DFT results

Q: What does B2GP-PLYP-D3(BJ)//ωB97X-D3(BJ) give for gaseous SiMe3(CH2Ph) (name: (benzyl)trimethylsilane) (remark: not checked against measurements)?
A: The ionization energy without geometry relaxation is 8.39 eV and the adiabatic ionisation energy is 7.99 eV.

Q: What does ωB97M-V//ωB97X-D3(BJ) give for gaseous Si(iPr)Cl2 (name: dichloro(isopropyl)silicon) (remark: not checked against measurements)?
A: The ionization energy without geometry relaxation is 8.06 eV, the adiabatic ionisation energy is 6.97 eV, the E(neutral) − E(anion) with both at the neutral equilibrium geometry is 1.38 eV and the VDE of the anion is 2.98 eV.

Task: estimate the PBE0-D3(BJ)//ωB97X-D3(BJ) result for gaseous WH2Cl3 (name: trichlorodihydridotungsten) (remark: not checked against measurements; a structure keeps a stray imaginary mode).
Answer: ionization energy without geometry relaxation 8.42 eV, adiabatic ionisation energy 8.20 eV, E(neutral) − E(anion) with both at the neutral equilibrium geometry 1.69 eV and adiabatic electron affinity (AEA) 2.20 eV

Q: What does ωB97M-V//ωB97X-D3(BJ) give for gaseous YCp (name: (cyclopentadienyl)yttrium) (remark: not checked against measurements; a ground state's spin is unsure)?
A: The ionization energy without geometry relaxation is 5.60 eV, the adiabatic ionisation energy is 5.55 eV, the E(neutral) − E(anion) with both at the neutral equilibrium geometry is 0.25 eV and the adiabatic electron affinity (AEA) is 0.32 eV.

Q: What does B2GP-PLYP-D3(BJ)//ωB97X-D3(BJ) give for gaseous GaH2(OiPr) (name: dihydrido(isopropoxo)gallium) (remark: not checked against measurements)?
A: The ionization energy without geometry relaxation is 10.00 eV, the adiabatic ionisation energy is 9.21 eV, the adiabatic electron affinity (AEA) is 0.19 eV and the VDE of the anion is 1.08 eV.

Q: What does CCSD(T)//ωB97X-D3(BJ) give for gaseous InH3(SMe2) (name: (dimethyl sulfide)trihydridoindium) (remark: not checked against measurements)?
A: The ionization energy without geometry relaxation is 9.61 eV, the adiabatic electron affinity (optimised anion fragmented but still loosely held together) is 0.34 eV and the vertical electron detachment energy of the weakly bound anionic fragment complex is 3.84 eV.

Q: What does B2GP-PLYP-D3(BJ)//ωB97X-D3(BJ) give for gaseous Ru(allyl)(CO) (name: (allyl)(carbonyl)ruthenium) (remark: not checked against measurements)?
A: The ionization energy without geometry relaxation is 7.76 eV and the adiabatic ionisation energy is 6.96 eV.

Q: What does ωB97M-V//ωB97X-D3(BJ) give for gaseous ZnMeF (name: fluoro(methyl)zinc)?
A: The ionization energy without geometry relaxation is 11.42 eV.

Task: estimate the CCSD(T)//ωB97X-D3(BJ) result for gaseous HOF (name: hypofluorous acid) (remark: not checked against measurements).
Answer: ionization energy without geometry relaxation 12.87 eV, adiabatic ionisation energy 12.65 eV, adiabatic electron affinity (optimised anion fragmented but still loosely held together) 2.78 eV and vertical electron detachment energy of the weakly bound anionic fragment complex 5.04 eV

Q: What does CCSD(T)//ωB97X-D3(BJ) give for gaseous ReCl2 (name: rhenium dichloride) (remark: not checked against measurements)?
A: The ionization energy without geometry relaxation is 9.43 eV, the adiabatic ionisation energy is 8.98 eV, the E(neutral) − E(anion) with both at the neutral equilibrium geometry is 2.22 eV, the adiabatic electron affinity (AEA) is 2.24 eV and the VDE of the anion is 2.27 eV.

Task: estimate the CCSD(T)//ωB97X-D3(BJ) result for gaseous Al(CF3)Cl (name: chloro(trifluoromethyl)aluminium) (remark: not checked against measurements).
Answer: ionization energy without geometry relaxation 8.90 eV, adiabatic ionization energy (AIE) including structural rearrangement of the cation 6.33 eV, E(neutral) − E(anion) with both at the neutral equilibrium geometry 2.00 eV, adiabatic electron affinity (AEA) 2.49 eV and VDE of the anion 2.94 eV

Task: estimate the PBE0-D3(BJ)//ωB97X-D3(BJ) result for gaseous NiHI (name: hydridoiodonickel) (remark: not checked against measurements).
Answer: ionization energy without geometry relaxation 9.42 eV, adiabatic ionization energy (AIE) including structural rearrangement of the cation 8.08 eV and adiabatic electron affinity (AEA) 2.58 eV